Computed values

## Ge7RuF32 (I-43m)
optB86b-vdW results
density: 3.20 g/cm³
energy above competing phases: 51 meV/atom

## MgCd2ZnTe4 (I-4)
the study of doping limits (r2SCAN, against HSE06's band edges) results
n-type doping limit below the conduction-band bottom: -0.05 eV
p-type doping limit above the valence-band top: -0.07 eV
higher doping limit: -0.05 eV

## Ba₅Co₅O₁₄ (P3̄m1)
DFT (r2SCAN) results
density: 6.13 g/cm³
energy above competing phases: -3 meV/atom
cohesive energy: 5.13 eV/atom

## FePd8 (I4/mmm)
DFT (r2SCAN) results
volume: 14.7 Å³/atom

## WGeAs (C2/m)
DFT (r2SCAN) results
density: 10.87 g/cm³
energy above competing phases: 48 meV/atom
cohesive energy: 4.91 eV/atom
states at Fermi level: 0.11 per eV per atom

## Y₂Hf₂O₅Se₂ (I4/mmm)
r2SCAN+rVV10 results
formation energy: -3.35 eV/atom

## HfTiCu (P4/nmm), (001) facet
the study of adsorption in HSE06 (starting from r2SCAN's structures) results
adsorption energy of H by HSE06: -0.94 eV
adsorption energy of N by HSE06: -4.07 eV
adsorption energy of H less that of N by HSE06: 3.13 eV

## Ba₆ScCr(BO₃)₆ (R3̄)
hybrid DFT (HSE06) results
calculated band gap: 5.38 eV

## Bi3ScSe6 (P21/m)
r2SCAN+rVV10 results
calculated least direct gap: 1.13 eV

## V₃MoO₆ (R3̄)
r2SCAN+U results
largest atomic moment: 1.71 μB
magnetisation: 0.64 T
lead of parallel spins over the best other order: -32 meV per magnetic atom

## Fe11Si5 (Pm-3m), (110) surface
DFT (r2SCAN) results
adsorption energy of H by r2SCAN: -1.01 eV
adsorption energy of S by r2SCAN: -2.47 eV
adsorption energy of H less that of S by r2SCAN: 1.46 eV

## Ti2Co3Pt3 (Pmmm)
DFT (r2SCAN) results
bulk modulus: 213 GPa